Calculated properties

crystal; system; theory; remark; calculated bandgap shift upon doping, measured between the host-like band edges [eV]
P63mc 4H-SiC with 0.781% substitution of Si by Al (3.8×10²⁰ cm⁻³); ordered neutral h-site dopants, 4 C neighbors, undoped-host lattice (r2SCAN), site sym. 3m, w/o SOC; LAK on r2SCAN geometries; "the same calculation in HSE06 missed its lab check; another form is close in energy, and other methods may prefer it"; -0.045